Computed values

r2SCAN+rVV10 gives Cs2Mg(TeO3)2 in R-3m a net magnetic moment μ of 0.00 μ_B/atom.